## PdGa2F8 (space group C2/m), at 4 GPa
HSE results
theoretical electronic band gap: 2.78 eV

## Ca2CrO4 (space group I4/mmm), spins ferromagnetic
r²SCAN results
theoretical electronic band gap: 0.00 eV

## SrAg2SeTe (space group P3m1, #156)
LDA results
theoretical electronic band gap: 0.25 eV

## Ga4Al3NAs6 (space group R3m, #160), on the lattice of Ga4Al3NP6
HSE results
theoretical electronic band gap: 0.69 eV

## Cu2InAlO4 (space group P2/m, #10), at 4.5 GPa
PBEsol+D3(BJ) results
theoretical electronic band gap: 1.22 eV

## MoAu5 (space group P2/m), +1.6% biaxial strain in the (001) plane
HSE results
theoretical electronic band gap: 0.00 eV

## C3H7PO2 (space group P-1, #2)
HSE06+D3 results
theoretical electronic band gap: 5.70 eV

## Pb2CdSn2S5 (space group R3m, #160)
evGW0@r²SCAN results
theoretical electronic band gap: 0.45 eV

## Na2BaSiSe4 (space group I-42m, #121)
HSEsol results
theoretical electronic band gap: 3.12 eV

## Au2AgSb (space group P4/mmm, #123), on the lattice of Pd2AgSb
HSE results
theoretical electronic band gap: 0.00 eV

## CdTiGa2 (space group P4/mmm, #123)
TM results
theoretical electronic band gap: 0.00 eV

## ordered Hf0.5Zr0.5O2 (space group I41/a, #88)
HSE06@PBE results
theoretical electronic band gap: 6.28 eV

## SrTeSe2 (space group P4mm, #99)
r²SCAN results
theoretical electronic band gap: 0.00 eV

## Mn5In2Al (space group I4/mmm, #139)
HSE results
theoretical electronic band gap: 0.00 eV

## Pb3CdS4 (space group P4/mmm, #123), P4/mmm order
HSE results
theoretical electronic band gap: 0.73 eV

## Cd2WVN4 (space group P-6m2, #187), on the lattice of Cd2WMoN4
r²SCAN results
theoretical electronic band gap: 0.00 eV

## RuInO4 (space group P21/c), +1.5% biaxial strain in the (001) plane
GGA-PBEsol results
theoretical electronic band gap: 0.00 eV

## K2NaLaF6 (space group I4/m, #87)
GGA-PBEsol results
theoretical electronic band gap: 6.17 eV

## La12Ga3Al (space group P4/mmm)
HSE12+SOC results
theoretical electronic band gap: 0.00 eV

## V3Co (space group Pm-3n, #223), +2% biaxial strain in the (110) plane, other dimensions held
HISS results
theoretical electronic band gap: 0.00 eV

## Cu4Zr2Te5S (space group Cm, #8), +4.5% biaxial strain in the (001) plane, other dimensions held
GGA-PBEsol results
theoretical electronic band gap: 0.15 eV

## ZrGa (space group Cmcm)
HISS results
theoretical electronic band gap: 0.00 eV

## K2HfCu2S4 (space group C2/m, #12)
r²SCANh results
theoretical electronic band gap: 0.98 eV

## PdTe2 (space group P-3m1), +2.25% shear strain between [0001] and [1-100]
GW (G0W0 from PBE) results
theoretical electronic band gap: 0.00 eV
expt.: unstrained PdTe2 (C6, P-3m1): band gap 0 eV (a metal, no gap)

## In3Al2PSb4 (space group C2), +3% biaxial strain in the (001) plane
mTASK results
theoretical electronic band gap: 1.18 eV

## C18H8B2N4O4 (space group P-1, #2), at 3 GPa
HSE06+D3(BJ) results
theoretical electronic band gap: 0.98 eV

## S (space group P21/c), -3.6% biaxial strain in the (100) plane
HSE06+D3(BJ) results
theoretical electronic band gap: 3.25 eV
expt.: unstrained S (Fddd): band gap 2.65 eV (298 K)

## CuNiSbS3 (space group P212121, #19), -0.5% biaxial strain in the (001) plane
r²SCAN results
theoretical electronic band gap: 0.47 eV

## Hf2Pt3Si4 (space group P-3m1)
HSE results
theoretical electronic band gap: 0.00 eV

## In4Te2SeS (space group R3m, #160)
B1WC results
theoretical electronic band gap: 0.80 eV

## NbV2Se4Te2 (space group P3m1), no spin
rev-vdW-DF2 results
theoretical electronic band gap: 0.00 eV

## BaLaTi2O6 (space group P4/mmm, #123)
GGA-PBEsol results
theoretical electronic band gap: 0.00 eV